- amorphous Si₀.₅Na₀.₂₉B₀.₂₁O₁.₄₆: r²SCAN+rVV10 (remark: a learned potential made the glass) avg. bond length 1.857 angstrom, formation energy E_f -2.72 eV per atom
- amorphous silicon calcium aluminum boron oxynitride (Si₀.₅₄Ca₀.₂Al₀.₁₆B₀.₁O₁.₀₅₅N₀.₄₁): r²SCAN+rVV10 (remark: a learned potential made the glass) avg. bond length 1.887 angstrom, formation energy E_f -2.49 eV per atom
- amorphous boron magnesium oxynitride (B₀.₅₃Mg₀.₄₇O₀.₇₄₂N₀.₃₄₉): r²SCAN+rVV10 (remark: a learned potential made the glass) avg. bond length 1.804 angstrom, formation energy E_f -2.16 eV per atom
- amorphous Si₀.₅₄Mg₀.₂₈B₀.₁₈O₁.₆₃: r²SCAN+rVV10 (remark: a learned potential made the glass) avg. bond length 1.717 angstrom, formation energy E_f -2.88 eV per atom
- amorphous magnesium silicon boron oxynitride (Mg₀.₄₅Si₀.₃₉B₀.₁₆O₀.₆₇₅N₀.₅₃): r²SCAN+rVV10 (remark: a learned potential made the glass) avg. bond length 1.843 angstrom, formation energy E_f -2.08 eV per atom